DFT results

β-trisilicon tetranitride [P6$_3$/m], Si$_\text{N}$-B$_\text{Si}$ associate, charge +1, spin 1/2, on the N site with 3 Si at a mean 1.73 Å, about C1 symmetry, nucleus: B with 3 N at 1.51 to 1.55 Å and 1 Si at 2.17 Å, part of the defect, 2.17 Å from the atom with the most spin / PBEsol on HSE06 geometries / isotropic hyperfine parameter a for ¹¹B 0.83 MHz / dipolar hyperfine coupling T of ¹¹B (A∥ = a$_{iso}$ + 2T) 9.28 MHz / nuclear quadrupole coupling constant of ¹¹B 1.52 MHz / site spin magnetisation (Voronoi-cell integration) 0.131 electrons
h-boron nitride [P6$_3$/mmc], Mg$_\text{B}$-B$_\text{N}$ associate, at the measured lattice, charge +2, spin 1/2, about Cs symmetry, nucleus: B with 3 N at 1.43 to 1.48 Å, 2.52 Å from the atom with the most spin, mean of 2 alike / r²SCAN on HSE06 geometries (remark: in a test radical the isotropic part was over 25% off the all-electron value) / isotropic hyperfine parameter a for ¹¹B 17.9 MHz / dipolar hyperfine coupling T of ¹¹B (A∥ = a$_{iso}$ + 2T) 1.62 MHz
carbon (C) [Fd-3m], B$_\text{C}$-B$_\text{C}$ associate, charge -1, spin 1/2, about D3d symmetry, nucleus: B with 3 C at 1.56 Å and 1 B at 1.77 Å, part of the defect and with the most spin, mean of 2 alike / HSE06 (remark: in a test radical the isotropic part was over 25% off the all-electron value) / isotropic hyperfine parameter a for ¹¹B 31.1 MHz / dipolar hyperfine coupling T of ¹¹B (A∥ = a$_{iso}$ + 2T) 29.8 MHz
3C-carborundum, B$_\text{Si}$-B$_\text{C}$ associate, 3C polytype, charge -1, spin 1/2, about C3v symmetry, nucleus: B with 3 C at 1.70 Å, part of the defect, 2.06 Å from the atom with the most spin / HSE06 (remark: in a test radical the isotropic part was over 25% off the all-electron value) / isotropic hyperfine parameter a for ¹¹B 11.3 MHz / dipolar hyperfine coupling T of ¹¹B (A∥ = a$_{iso}$ + 2T) 17.6 MHz
rock-salt magnesia, Sc$_\text{Mg}$-B$_\text{Mg}$ associate, charge +1, spin 1/2, about Cs symmetry, nucleus: B with 3 O at 1.53 to 1.54 Å and 3 Mg at 2.53 Å, part of the defect and with the most spin / HSE06 (remark: in a test radical the isotropic part was over 25% off the all-electron value) / isotropic hyperfine parameter a for ¹¹B 641 MHz / dipolar hyperfine coupling T of ¹¹B (A∥ = a$_{iso}$ + 2T) 37.9 MHz
zinc-blende gallium(III) arsenide, V$_\text{Ga}$-B$_\text{Ga}$ associate, charge -1, spin 1, about Cs symmetry, nucleus: B with 4 As at 2.12 to 2.16 Å, part of the defect, 2.12 Å from the atom with the most spin / HSE06 (remark: in a test radical the isotropic part was over 25% off the all-electron value) / isotropic hyperfine parameter a for ¹¹B -3.41 MHz / dipolar hyperfine coupling T of ¹¹B (A∥ = a$_{iso}$ + 2T) 0.63 MHz
sinoite (disilicon dinitride oxide), N$_\text{O}$-B$_\text{Si}$ associate, charge 0, spin 1, about C1 symmetry, nucleus: B with 4 N at 1.55 to 1.59 Å, part of the defect, 1.59 Å from the atom with the most spin / DD-PBE0 on HSE06 geometries / isotropic hyperfine parameter a for ¹¹B -16.0 MHz / dipolar hyperfine coupling T of ¹¹B (A∥ = a$_{iso}$ + 2T) 2.48 MHz / nuclear quadrupole coupling constant of ¹¹B 1.04 MHz / site spin magnetisation (Voronoi-cell integration) -0.026 electrons